First-principles data

Sr2Si2Se5 (space group P21/c), phosphorus dopant on a selenium site, site 4e at 0.09 0.08 0.94, in the growth that favours it most
functional: r²SCAN+rVV10 with HSE06 band edges
ΔEf(q = +1) with the Fermi energy at the VBM: 0.22 eV
ΔEf(q = 0) with the Fermi energy at the VBM: 1.07 eV
ΔEf(q = -1) with the Fermi energy at the VBM: 1.95 eV

TbTaO4 (terbium tantalum oxide) (space group C2/c), vacant tantalum site
functional: r²SCAN with HSE06 band edges
number of unpaired spins in charge state +2: 1
number of unpaired spins in charge state +1: 0.00
number of unpaired spins in charge state 0: 1
number of unpaired spins in charge state -1: 2
number of unpaired spins in charge state -5: 0.00

marcasite FeTe2 (space group Pnnm), As on Te's site
functional: HSE06
acceptor ionization energy (0/−): 0.00 eV
(0/−) thermodynamic transition level below the conduction band edge: 1.09 eV

Mo2TeSe2S (space group P3m1), (0001) slab, outermost layer Se, subsurface Mo, Se, Se, Mo, Se and Te
functional: r²SCAN+rVV10
work function Φ: 4.72 eV

YMgScSe4 (yttrium magnesium scandium selenide) (space group Imma), (001) slab, outermost layer a half layer of Mg, subsurface 2 Se and, on the other side, outermost layer a half layer of Mg, subsurface Sc2Se4
functional: r²SCAN+rVV10
mean surface excess energy per unit area: 0.63 J/m²
average tensile surface stress (τ11 + τ22)/2: 0.9 N/m

KLi3GeO4 (space group P-1), (001) slab, outermost layer O, subsurface O and Li, from the bulk band edges
functional: HSE06
conduction band minimum below the vacuum level: 0.89 eV

β-MoSi2 (space group P6222), silicon vacancy migration, path: the easiest
functional: HSE06 on a learned potential's paths
migration energy: 0.44 eV

MnAlSi (manganese aluminum silicide) (space group I4mm), (110) slab, outermost layer MnAlSi, subsurface MnAlSi
functional: r²SCAN
Δz of surface Si (positive away from the slab center): 0.01 Å
Δz of surface Al (positive away from the slab center): 0.02 Å
Δz of surface Mn (positive away from the slab center): -0.06 Å

YZnAsO (space group P4/nmm), self-trapped electron
functional: r²SCAN
remark: no self-trapped carrier was found
self-trapping energy: 0.00 eV

Bi3InMo2O12 (bismuth indium molybdenum oxide) (space group C2/c), (110) slab, outermost layer O, subsurface O, Mo, a half layer of O, O, O, Bi and Bi
functional: r²SCAN
surface energy per unit area: 0.48 J/m²

antiferrodistortive SrTiO3, (001) slab, outermost layer SrO, subsurface TiO2 and, on the other side, outermost layer TiO2, subsurface SrO
functional: r²SCAN
mean surface excess energy per unit area: 1.25 J/m²
E − E_VBM of occupied surface states: 1.11 eV
bulk CBM minus lowest unoccupied surface-state energy: 0.20 eV
average tensile surface stress (τ11 + τ22)/2: 1.8 N/m

Sc2Mg2AgAu2Zn (space group P-4m2), (101) slab, outermost layer a half layer of AgZn, subsurface 2 Mg
functional: r²SCAN
work function Φ: 3.50 eV

Co0.75Re0.25 (space group P63/mmc), random alloy
functional: r²SCAN
formation energy: 0.15 eV atom⁻¹

ZrCrP (zirconium chromium phosphide) (space group Pnma), (100) slab, outermost layer Zr, subsurface Cr
functional: r²SCAN
surface energy per unit area: 2.30 J/m²

t-Se, (11-20) slab, outermost layer Se, subsurface 2 Se, from the bulk band edges
functional: HSE06
IP: 5.60 eV
observed: Se (P3121): ionisation energy = 6 eV (photoemission threshold)

ZrCo2Si2 (space group I4/mmm), (001) surface, ending in half a plane of Zr over Si
functional: r²SCAN
Δz of surface Zr (positive away from the slab center): -0.48 Å